Within HSE06+D3, Bi₃InTe₆ [R3m, no. 160] is found to have an average volume per atom of 31.6 Å^3/atom. InN₃Ti₄ [P6₃/mmc, no. 194] was studied in DFT (r2SCAN), where its average volume per atom equals 11.8 Å^3/atom.